## Al₂Co₃Nb in #123, Cd replacing Al, 1 in 8
WC results
DOS near EF (about ±0.4 eV): 0.738 states/eV per atom

## CGe₂Si₇ in #160
GGA-PBEsol results
lowest zone-center optical phonon frequency (negative if imaginary): 58.72 cm^-1

## AlLiMoOs in #216, (110)-oriented surface, 6.4 Å film
GGA-PBEsol results
surface energy per unit area: 2.55 J/m²

## Ru₆Sc₅Zr in #12, Ti replacing Sc (site 3 of 3), 1 in 10
GGA-PBEsol results
substitution energy E_sub: -0.47 eV

## alpha-Sn in Fd-3m, Ni substituting for Sn, 1 in 32
GGA-PBEsol results
remark: doubtful
substitution energy E_sub: 1.26 eV

## Fe₄ScSi₂ in #136, (001)-oriented surface, 3.7 Å film
GGA-PBEsol results
surface energy per unit area: 2.70 J/m²

## AgCuGa₂Se₄ in #82
MS-PBEl results
cell volume per atom: 23.7 Å3/atom

## Nb2MoAl9 in C2/m, neutral Mo-on-Al antisite (site 3 of 5), 36-atom cell
AM05 results
DOS near EF (about ±0.4 eV): 0.391 states/eV per atom
cell spin magnetic moment: 0.000 Bohr magnetons
largest single-site spin moment (m_max): 0.000 Bohr magnetons